We ran r2SCAN+rVV10//rev-vdW-DF2 on the reaction SiH3CH3* → SiH2CH3* + H* on Si-terminated PtSi(011) (axes b < a < c) precovered with 17.7 Pt per nm² (1.58 nm² cell) (remark: the same calculation in rev-vdW-DF2 missed its lab check on clean surfaces' barriers; no saddle was found on the path) and found that its apparent activation energy along the proposed path, relative to the reactant in the gas phase is -0.49 eV and its gas-referenced peak energy of the proposed pathway relative to that on the bare surface is -0.39 eV.

When the reaction IrCp(CO)2* → IrCp(CO)* + CO* on Ir(100) is calculated with RPBE//rev-vdW-DF2 (remark: it probably has a faster way to split; no saddle, as the path falls straight to the products), the apparent activation energy along the proposed path, relative to the reactant in the gas phase is -2.38 eV.

When the reaction Rh(MeCp)(chd)* → Rh(chd)* + (MeCp)* on Rh(211) precovered with 1.7 (MeCp) per nm² (1.78 nm² cell, chd: 1,3-cyclohexadiene) is calculated with rev-vdW-DF2 (remark: this method missed its lab check on clean surfaces' barriers; the layer has a lower arrangement that the search missed; the barrier may be far too high, as the top wasn't joined to the reactant; no saddle, as the path falls straight to the products), the apparent activation energy along the proposed path, relative to the reactant in the gas phase is -2.23 eV.

We ran optB88-vdW//rev-vdW-DF2 on the surface reaction Si2H6* → SiH3SiH2* + H* on silicon-terminated CoSi2(111) precovered with 1.8 PF3/nm² (simulation cell of 1.12 nm² in the surface plane) (remark: the same calculation in rev-vdW-DF2 missed its lab check on clean surfaces' barriers; the barrier may be far too high, as the top wasn't joined to the reactant; any barrier to entering the layer is left out; no saddle, as the path falls straight to the products) and found that its apparent activation energy along the proposed path, relative to the reactant in the gas phase is -0.06 eV.

We ran r2SCAN+rVV10//rev-vdW-DF2 on the bond-scission step SiCl3N(C(CH3)(NCH3))(CH3)* -> SiCl2N(C(CH3)(NCH3))(CH3)* + Cl* on Sc/Si-terminated ScSi(010) in the c < a < b axis setting (remark: the same calculation in rev-vdW-DF2 missed its lab check; no saddle, as the path falls straight to the products; a reactant or product has no intact minimum) and found that its apparent activation energy along the proposed path, relative to the reactant in the gas phase is -1.81 eV.

When the reaction RuF5* → RuF4* + F* on Ru/Si-terminated CsCl-type RuSi(110) precovered with 4.1 I per nm² (simulation cell of 0.97 nm² in the surface plane) is calculated with optB88-vdW//rev-vdW-DF2 (remark: the same calculation in rev-vdW-DF2 missed its lab check on clean surfaces' barriers; the layer rearranges into a higher form than its reference, and a lower one may exist; no saddle, as the path falls straight to the products; the top lies below the separated reactants or products), the apparent activation energy along the proposed path, relative to the reactant in the gas phase is -3.32 eV.

When Al(C2H5)3(ads) → Al(C2H5)2(ads) + C2H5(ads) on the Al-terminated (100) surface of RuAl at a PF3 precoverage of 1.9 nm⁻² (simulation cell of 1.07 nm² in the surface plane) is calculated with r2SCAN+rVV10//rev-vdW-DF2 (remark: the same calculation in rev-vdW-DF2 missed its lab check on clean surfaces' barriers; no saddle, and the path may rise further), the apparent activation energy along the proposed path, relative to the reactant in the gas phase is -1.44 eV.

When SiH3CH3* → SiH2CH3* + H* on Nb-precovered, Si-terminated NbSi2(10-12) (16.9 Nb/nm²) (simulation cell of 1.53 nm² in the surface plane) is calculated with RPBE//rev-vdW-DF2 (remark: the surface itself rearranges; the layer rearranges into a lower form than its reference; the layer is metastable; no saddle, as the path falls straight to the products), the apparent activation energy along the proposed path, relative to the reactant in the gas phase is -1.39 eV.

We ran r2SCAN+rVV10//rev-vdW-DF2 on AlI3* → AlI2* + I* on NiAl(110) (Al/Ni-terminated) with 3.0 nm⁻² of preadsorbed N,N'-dimethylacetamidinate (1.64 nm² cell, Me-amd: N,N'-dimethylacetamidinate) (remark: the same calculation in rev-vdW-DF2 missed its lab check on clean surfaces' barriers; any barrier to entering the layer is left out; no saddle, as the path falls straight to the products; the top lies below the separated reactants or products) and found that its apparent activation energy along the proposed path, relative to the reactant in the gas phase is -0.80 eV.

When MoO2Br2(ads) → MoOBr2(ads) + O(ads) on Mo(321) at a NH precoverage of 12.6 nm⁻² (simulation cell of 1.11 nm² in the surface plane) is calculated with r2SCAN+rVV10//rev-vdW-DF2 (remark: the same calculation in rev-vdW-DF2 missed its lab check on clean surfaces' barriers; the barrier may be far too high, as the top wasn't joined to the reactant; no saddle, as the path falls straight to the products), the apparent activation energy along the proposed path, relative to the reactant in the gas phase is -3.40 eV.